At the r2SCAN level, Sr2PbTiO6 in Fm-3m (remark: doubtful) shows a directional harmonic mean hole mass ⟨1/mh*⟩⁻¹ of 1.176 m_0.